DFT results

Formula  Space group  Case  Theory  Remark  Result
thiospinel CuTi2S4  Fd-3m  -2% biaxial strain in the (001) plane  MACE-MPA-0 (machine-learned potential)  -  energy relative to the unstrained cell 5.045 meV/atom; mean in-plane stress, positive in tension -2.374 GPa
B3 BeS  -  +1.5% uniaxial strain along [001]  MACE-MPA-0 (machine-learned potential)  -  energy relative to the unstrained cell 1.110 meV/atom; uniaxial stress, positive in tension 1.666 GPa
Al$_{3}$CNi$_{9}$  P4/mmm, No. 123  +1.2% biaxial strain in the (001) plane  PET-OMat-S (machine-learned potential)  -  energy relative to the unstrained cell 2.218 meV/atom; mean in-plane stress, positive in tension 2.650 GPa
Au$_{3}$Co$_{3}$Sn$_{2}$  Amm2, No. 38  -3% uniaxial strain along [100]  MACE-MPA-0 (machine-learned potential)  -  energy relative to the unstrained cell 2.183 meV/atom; uniaxial stress, positive in tension -1.502 GPa
C14 Laves phase Fe$_{2}$Nb  -  -4.5% biaxial strain in the (0001) plane  SevenNet-0 (machine-learned potential)  -  energy relative to the unstrained cell 40.97 meV/atom; mean in-plane stress, positive in tension -12.69 GPa
ordered Ge$_{0.25}$Si$_{0.75}$C  P3m1, No. 156  +1.5% biaxial strain in the (0001) plane  GGA-PBEsol  -  energy relative to the unstrained cell 8.197 meV/atom; mean in-plane stress, positive in tension 8.016 GPa
α-ClCs  -  +0.75% biaxial strain in the (111) plane  GGA-PBE  -  energy relative to the unstrained cell 0.150 meV/atom; mean in-plane stress, positive in tension 0.153 GPa
FeNi$_{3}$  R$\bar{3}$m, No. 166  +1% biaxial strain in the (11-20) plane  PET-OMat-S (machine-learned potential)  -  energy relative to the unstrained cell 2.399 meV/atom; mean in-plane stress, positive in tension 3.435 GPa
Na2SeO3  P321  +1.5% biaxial strain in the (0001) plane  PET-OMat-S (machine-learned potential)  -  energy relative to the unstrained cell 2.106 meV/atom; mean in-plane stress, positive in tension 1.433 GPa
ordered MoS$_{1.5}$Se$_{0.5}$  P3m1, No. 156  +1% uniaxial strain along [1-100], other dimensions held  MACE-MPA-0+D3(BJ) (machine-learned potential)  -  energy relative to the unstrained cell 1.513 meV/atom; uniaxial stress, positive in tension 2.626 GPa
CuW  P4/mmm, No. 123  -3% biaxial strain in the (001) plane  GGA-PBE  doubtful  energy relative to the unstrained cell 24.43 meV/atom; mean in-plane stress, positive in tension -9.857 GPa
ordered AlAs$_{0.5}$Sb$_{0.5}$  P3m1, No. 156  -3% biaxial strain in the (0001) plane, other dimensions held  WC  -  energy relative to the unstrained cell 23.28 meV/atom; mean in-plane stress, positive in tension -5.092 GPa
BiS$_{6}$Sb$_{3}$  -  isolated sheet, +1.6% biaxial strain in its plane  DFT-LDA  -  energy relative to the unstrained cell 2.794 meV/atom; mean in-plane stress, positive in tension 1.194 N/m
CoFe  Amm2, No. 38  +1.2% biaxial strain in the (100) plane  EAM (force field)  -  energy relative to the unstrained cell 3.450 meV/atom; mean in-plane stress, positive in tension 3.940 GPa
ordered W$_{0.25}$Mo$_{0.75}$S$_{2}$  -  isolated sheet, +4.5% uniaxial strain along a shortest lattice vector, other dimensions held  Stillinger-Weber (force field)  -  energy relative to the unstrained cell 18.11 meV/atom; uniaxial stress, positive in tension 4.375 N/m
BInNP  P3m1, No. 156  -2.4% biaxial strain in the (0001) plane, other dimensions held  PET-MAD-S 1.6+D3(BJ) (machine-learned potential)  -  energy relative to the unstrained cell 16.78 meV/atom; mean in-plane stress, positive in tension -8.687 GPa